Computed values

[MACE-MPA-0 (machine-learned potential)] LaY₃P₄ (1 0 0) (I4/mmm), slab thickness = 14.4 Å: surface energy per unit area = 0.73 J m-2
[SevenNet-0 (machine-learned potential)] B1 magnesium monoxide (1 1 0), slab thickness = 10.4 Å: surface energy per unit area = 2.17 J m-2; vs observed: MgO (Fm-3m): mean surface energy = 1 J/m² (298 K)
[LDA] CdZn₃O₄ (112̄0) (P3m1), slab thickness = 8.4 Å (remark: doubtful: it includes the strain energy of another functional's geometry): surface energy per unit area = 0.97 J m-2
[PBE+D4] Al₅InSb₆ (101̄0) (P31m), slab thickness = 19.6 Å (remark: doubtful: it includes the strain energy of another functional's geometry): surface energy per unit area = 0.67 J m-2
[PBEsol] Pb5S3Te2 (R-3m), (11-20) surface, 6.5 Å film: surface energy per unit area = 0.56 J m-2
[Stillinger-Weber (force field)] Hg₅Se₂Te₃ (112̄0) (R3m), slab thickness = 9.2 Å: surface energy per unit area = 0.44 J m-2
[PBE] SiC (Cm), (010) surface, 7.0 Å film: surface energy per unit area = 1.29 J m-2; vs observed: SiC (phase not stated): mean surface energy = 2.8 J/m² (ceramic)
[PBEsol] PbSnSSe (R3m), (11-20) surface, 12.6 Å film: surface energy per unit area = 0.29 J m-2
[SevenNet-l3i5 (machine-learned potential)] Co₂NiSi₆ (1 0 0) (Immm), slab thickness = 7.6 Å: surface energy per unit area = 1.47 J m-2
[PBE] rhombohedral lanthanum aluminium oxide (112̄0), slab thickness = 8.1 Å: surface energy per unit area = 1.16 J m-2
[WC] TiSi (titanium monosilicide) (Cmmm), (0 1 0) face, slab thickness = 12.3 Å (remark: doubtful: it includes the strain energy of another functional's geometry): surface energy per unit area = 1.43 J m-2
[PET-OMat-S (machine-learned potential)] MoAl₅ (101̄0) (P6₃22), slab thickness = 8.5 Å: surface energy per unit area = 1.91 J m-2
[rSCAN] LiAgF₂ (1 0 0) (Pmn2₁), slab thickness = 4.7 Å (remark: doubtful: it includes the strain energy of another functional's geometry): surface energy per unit area = 0.44 J m-2
[PBE] AlBAs₂ (112̄0) (R3m), slab thickness = 5.6 Å: surface energy per unit area = 0.66 J m-2
[PET-OMat-S (machine-learned potential)] ilmenite-type MnNiO₃ (0001) (R3̄), slab thickness = 18.2 Å (remark: not the ground state): surface energy per unit area = 0.90 J m-2
[PBEsol] Ta₂NbN₃ (101̄0) (P6̄2m), slab thickness = 9.0 Å: surface energy per unit area = 3.58 J m-2
[PBEsol] Ca₄SiGe (1 0 1) (P4/mmm), slab thickness = 16.4 Å: surface energy per unit area = 0.54 J m-2
[SevenNet-l3i5 (machine-learned potential)] IrAl₃ (0 1 0) (C2/m), slab thickness = 5.8 Å: surface energy per unit area = 1.39 J m-2
[PBEsol] Cd₂NF (112̄0) (R3̄m), slab thickness = 5.2 Å: surface energy per unit area = 1.06 J m-2
[PW91] S-MgCuAl₂ (0 0 1), slab thickness = 7.1 Å (remark: doubtful: it includes the strain energy of another functional's geometry): surface energy per unit area = 1.28 J m-2
[MS2] In₂PAs (112̄0) (R3̄m), slab thickness = 5.9 Å (remark: doubtful: it includes the strain energy of another functional's geometry): surface energy per unit area = 0.81 J m-2
[PET-OMat-S (machine-learned potential)] ScBN₂ (0 0 1) (C2/m), slab thickness = 4.9 Å: surface energy per unit area = 0.39 J m-2
[PBEsol] HfNiSi (1 1 0) (F4̄3m), slab thickness = 6.1 Å: surface energy per unit area = 2.54 J m-2
[optB86b-vdW] ZrTi (101̄0) (P3̄m1), slab thickness = 7.9 Å (remark: doubtful: it includes the strain energy of another functional's geometry): surface energy per unit area = 1.93 J m-2
[PW91] ZrNb₂ (0 1 0) (Fmmm), slab thickness = 14.8 Å (remark: doubtful: it includes the strain energy of another functional's geometry): surface energy per unit area = 1.69 J m-2
[PBE] MgZnSSe (112̄0) (R3m), slab thickness = 6.0 Å: surface energy per unit area = 0.39 J m-2
[LDA] PtNiGeSi (0 1 0) (P2₁/m), slab thickness = 5.3 Å (remark: doubtful: it includes the strain energy of another functional's geometry): surface energy per unit area = 1.88 J m-2
[optB88-vdW] TaMo (1 0 0) (Cmmm), slab thickness = 11.2 Å (remark: doubtful: it includes the strain energy of another functional's geometry): surface energy per unit area = 3.39 J m-2
[PBE] CsI₃ (caesium triiodide) (Pnma), (0 0 1) face, slab thickness = 15.1 Å (remark: doubtful: it includes the strain energy of another functional's geometry): surface energy per unit area = 0.07 J m-2
[r²SCAN] RuNi₂Al₃ (1 0 0) (Cmmm), slab thickness = 6.1 Å: surface energy per unit area = 2.13 J m-2
[SevenNet-l3i5 (machine-learned potential)] CoNiSi₂ (1 1 0) (Pmm2), slab thickness = 6.5 Å: surface energy per unit area = 1.02 J m-2
[PW91] Ta₂O₅ (ditantalum pentoxide) (Cmmm), (1 0 0) face, slab thickness = 3.9 Å (remark: doubtful: it includes the strain energy of another functional's geometry): surface energy per unit area = 0.58 J m-2